Calculated properties

Zr2NbCN2 (P-3m1), (11-20) surface, 9.6 Å film; r²SCAN+SOC; E_vac − EF 2.86 eV